Simulation summary

ordered TlBr0.5Cl0.5 (#166)
functional: a fit to the RPA's screening (on r2SCAN's bands)
screening parameter μ: 1.13 Å⁻¹

Li2BeP4O12 (#114)
functional: a fit to the RPA's screening (on r2SCAN's bands)
screening parameter μ: 1.40 Å⁻¹